DFT results

| formula | case | functional | remark | result |
|---|---|---|---|---|
| gaseous GeF(dmamp) | name: (1-dimethylamino-2-methyl-2-propoxo)fluorogermanium | ωB97M-V//ωB97X-D3(BJ) | the ion is at best metastable | Ge 4p share of the extra electron's orbital in the rearranged anion 87 %; O 2p share of the extra electron's orbital in the rearranged anion 5 %; root-mean-square radius of the extra electron's orbital in the rearranged anion 2.1 Å |
| gaseous Ge(OH)(dmap) | name: (1-dimethylamino-2-propoxo)(hydroxo)germanium | ωB97M-V//ωB97X-D3(BJ) | the ion is at best metastable | Ge 4p share of the extra electron's orbital in the rearranged anion 86 %; O 2p share of the extra electron's orbital in the rearranged anion 9 %; share of the extra electron's orbital in the rearranged anion that lies outside the free atoms' occupied shells 4 %; root-mean-square radius of the extra electron's orbital in the rearranged anion 2.2 Å |
| gaseous GeCp(OH) | name: (cyclopentadienyl)(hydroxo)germanium | ωB97M-V//ωB97X-D3(BJ) | - | Ge 4p share of the extra electron's orbital in the rearranged anion 85 %; O 2p share of the extra electron's orbital in the rearranged anion 7 %; C 2p share of the extra electron's orbital in the rearranged anion 4 %; root-mean-square radius of the extra electron's orbital in the rearranged anion 2.1 Å |